Simulation summary

crystal & symmetry & theory & mean atomic volume [Å³/atom] \\
\hline
Cs$_2$AgAuS$_2$ & P$\bar{6}$m2 & vdW-DF3-opt1 & 28.3 \\